Computed values

With PBEsol, we obtain for LuAgV₄O₁₂ (P1̄, no. 2) (+1% equibiaxial strain in (001), other strain components zero) an energy relative to the unstrained structure of 1.181 meV per atom and a half-trace of the in-plane stress tensor (compression negative) of 1.349 GPa.

With MACE-MPA-0 (machine-learned potential), we obtain for W₆RhPt (P4/mmm, no. 123) (+2% equibiaxial strain in (001), other strain components zero) an energy relative to the unstrained structure of 20.95 meV per atom and a half-trace of the in-plane stress tensor (compression negative) of 10.11 GPa.

With AM05, we obtain for ThGa₂ (I4₁/amd, no. 141) ((001) plane strained biaxially by -0.8%) an energy relative to the unstrained structure of 1.940 meV per atom and a half-trace of the in-plane stress tensor (compression negative) of -1.694 GPa.

With PBEsol, we obtain for SnGeSi6 (Pm) (+1.5% uniaxial strain along [010], other dimensions held) an energy relative to the unstrained structure of 2.328 meV per atom and a uniaxial tensile stress (negative in compression) of 2.284 GPa.

With MACE-MPA-0 (machine-learned potential), we obtain for Sr₂TiSnO₆ (I4/m, no. 87) (uniaxially strained by -1.6% along [100]) an energy relative to the unstrained structure of 2.243 meV per atom and a uniaxial tensile stress (negative in compression) of -3.497 GPa.

With LDA, we obtain for Cs₂LiGaH₄F₂ (C2/m, no. 12) (uniaxially strained by +2% along [001]) an energy relative to the unstrained structure of 1.263 meV per atom and a uniaxial tensile stress (negative in compression) of 1.341 GPa.

With PET-OMat-S (machine-learned potential), we obtain for Au₂PbS₃ (Cc, no. 9) (uniaxially strained by +1% along [010]) (remark: doubtful) an energy relative to the unstrained structure of 0.087 meV per atom and a uniaxial tensile stress (negative in compression) of 0.079 GPa.

Calculations on Ni₃Fe (C2/m, no. 12) ((001) plane strained biaxially by +0.5%) with MACE-MPA-0 (machine-learned potential) yield an energy relative to the unstrained structure of 0.489 meV per atom and a half-trace of the in-plane stress tensor (compression negative) of 1.385 GPa.

Calculations on Ta₂WC₃ (C2/m, no. 12) (uniaxially strained by +1.2% along [010]) with PET-OMAD-S (machine-learned potential) yield an energy relative to the unstrained structure of 1.673 meV per atom and a uniaxial tensile stress (negative in compression) of 4.125 GPa.

Calculations on GaInAsSb (Pmm2, no. 25) (+6.75% shear, axes [100] and [010]) with vdW-DF-C09 yield an energy relative to the unstrained structure of 7.250 meV per atom and a shear stress τ of 1.198 GPa.

With SevenNet-l3i5+D3(BJ) (machine-learned potential), we obtain for a nanosheet of MoW₃S₂Se₆ (strained -1% along both in-plane axes) an energy relative to the unstrained structure of 2.788 meV per atom and a mean in-plane stress (σ_xx + σ_yy)/2 (negative in compression) of -1.492 N/m.

Calculations on Ba3HfTi2O9 (P4/mmm) (+4.5% shear strain between [100] and [001]) with SevenNet-l3i5 (machine-learned potential) yield an energy relative to the unstrained structure of 2.526 meV per atom and a shear stress τ of 4.461 GPa.

With PET-MAD-S 1.6 (machine-learned potential), we obtain for Nb₂W₃ (Fmmm, no. 69) (+3% equibiaxial strain in (001), other strain components zero) an energy relative to the unstrained structure of 37.88 meV per atom and a half-trace of the in-plane stress tensor (compression negative) of 11.46 GPa.

Calculations on cuprite Cu₂O ([001] axis strained by +1.5%, remaining dimensions unchanged) with PBE+D3(BJ) yield an energy relative to the unstrained structure of 0.969 meV per atom and a uniaxial tensile stress (negative in compression) of 1.906 GPa.

Calculations on cubic perovskite CsCdF₃ (Pm3̄m, no. 221) ((001) plane strained biaxially by -1%) with SevenNet-0 (machine-learned potential) yield an energy relative to the unstrained structure of 1.240 meV per atom and a half-trace of the in-plane stress tensor (compression negative) of -1.054 GPa.

With PBEsol, we obtain for Cs₄SnGeBr₁₂ (R3̄m, no. 166) (+3.38% shear, axes [11̄00] and [0001]) an energy relative to the unstrained structure of 0.637 meV per atom and a shear stress τ of 0.171 GPa.